First-principles data

Within DFT-r2SCAN, orthorhombic ClO₂Rb (space group #63) ((001) plane strained biaxially by -0.5%) is found to have an a of 6.318 Å, a cell parameter along the b axis of 6.429 Å, a unit-cell parameter c of 7.843 Å, a ρ_calc of 3.188 g/cm³, a mean NN distance of 1.916 Å and a shortest O–neighbor distance in the first coordination shell of 1.573 Å.
Within DFT-r2SCAN, rhombohedral Au₃KNa₂PSb (space group #160) is found to have an a of 5.884 Å, a unit-cell parameter c of 20.01 Å, a ρ_calc of 6.882 g/cm³, a mean NN distance of 2.758 Å, a shortest Sb–neighbor distance in the first coordination shell of 2.709 Å and a longest Sb bond length in the first coordination shell of 2.709 Å.
Within DFT-r2SCAN, rhombohedral FrLuSe₂ (space group #166) is found to have an a of 4.176 Å, a unit-cell parameter c of 25.49 Å, a ρ_calc of 7.194 g/cm³, a mean NN distance of 3.046 Å, a shortest Lu–neighbor distance in the first coordination shell of 2.847 Å and a longest Lu bond length in the first coordination shell of 2.847 Å.
Within DFT-r2SCAN, SbNO (space group Cc) is found to have an a of 7.843 Å, a cell parameter along the b axis of 7.838 Å, a unit-cell parameter c of 5.293 Å, a ρ_calc of 4.151 g/cm³, a mean NN distance of 1.931 Å and a conventional-cell β of 131.7 deg.